First-principles data

Calculations on a nanosheet of Hf1 Se4 Ta1 [No. 10] (1 ML) with PBE+D3(BJ) (remark: doubtful) yield an electronic DOS in a window of about ±0.2 eV centered on the Fermi energy of 0.385 states/eV per atom.
Calculations on rock-salt ZrN [Fm-3m] with WC yield an electronic DOS in a window of about ±0.2 eV centered on the Fermi energy of 0.325 states/eV per atom and a Fermi-surface average of v_F of 10.39 10⁵ m/s.